DFT results

crystal; space group; system; method; remark; result
splitting of adsorbed CO into carbon and oxygen adatoms on the (110) surface of molybdenum precovered with 7.1 CO per square nanometer; -; surface cell area 1.12 nm²; harmonic transition-state theory on rev-vdW-DF2; "this method missed its lab check on clean surfaces' barriers; the barrier may be too high, as the path starts above the reactants' lowest state; any barrier to entering the layer is left out"; log10 of the unblocked reaction probability per gas-surface encounter at 300 °C (no blocking by the layer) -0.2
carbon (C); Fd-3m; F interstitial (F_i); DD-RSH-CAM; "a lower state may be missing; not converged with the cell's size; this method missed its lab check on levels"; "zero-phonon energy for hole capture at a centre of charge -1 5.17 eV; E_rel (h⁺ capture at q = -1) 0.26 eV; average phonon energy ⟨ħω⟩ for hole trapping at a defect of charge -1 135 meV; lower limit on the Huang–Rhys factor for hole capture by a center of charge -1 1.9; ΔE_b (classical, nonradiative hole capture, q = -1) 22.85 eV; PL peak position for radiative hole capture by the -1 charge state 4.91 eV"
the gas-phase dissociation MoClBr → MoBr + Cl; -; -; B2GP-PLYP-D3(BJ)//ωB97X-D3(BJ); not checked against measurements; bond dissociation energy at 0 K 3.92 eV
the reaction Pt(CH3)(cod)* → Pt(CH3)* + cod* on Si-terminated PtSi(011) (axes b < a < c); -; cod: 1,5-cyclooctadiene; r2SCAN+rVV10//rev-vdW-DF2; "the same calculation in rev-vdW-DF2 missed its lab check; a much lower path may exist; DFT didn't follow the whole path"; forward activation barrier from the adsorbed reactant 1.60 eV
anatase TiO2; I41/amd; Cu on Ti's site, charge +1, spin 2, about Cs symmetry, nucleus: Cu with 6 O at 1.94 to 2.04 Å, part of the defect and with the most spin; DD-PBE0 on HSE06 geometries; "transition-metal guests' couplings missed their lab check; a lower, rearranged state exists; much of the isotropic part may be the PAW potential's error; the orbital term is left out, and may be large"; copper-63 isotropic hyperfine parameter -146 MHz
Br4MoO; P-1; -; r2SCAN+rVV10//rev-vdW-DF2; "not checked against measurements; has imaginary modes"; ΔfH at 298 K (harmonic) from Mo(s), O2(g) at 1 bar and Br2(g) at 1 bar -1.074 eV per atom
Si on the Hf sublattice at the 180° domain boundary on (100) in polar orthorhombic HfO2 (Pca2_1, No. 29); -; tetragonal order retained and polar layers in registry across the DW, defect charge 0, site (0, 0, 0) of the nonpolar reference cell, 1 defect/51 Å² of DW; r2SCAN+rVV10; -; "shortest bond distance around Si at the energetically preferred domain-wall site 1.67 Å; Bader atomic charge of Si in the minimum-energy configuration at the domain wall 3.30 e; distance from Si to its nearest bonded neighbor in the preferred domain 1.70 Å; net Bader charge of Si in the lower-energy domain 3.28 e"
reaction RuOF4(g) + 2 CH3CH2OH(g) → Ru(s) + 2 CH3CHO(g) + 1/2 O2(g) + 4 HF(g); -; -; RPBE//rev-vdW-DF2; this method missed its lab check, putting depositions too far uphill; "ΔE_elec of reaction -0.68 eV; ΔG at 200 °C with each gas at 1 bar -3.35 eV; ΔG at 300 °C with each gas at 1 bar -3.85 eV; ΔG at 400 °C with each gas at 1 bar -4.35 eV"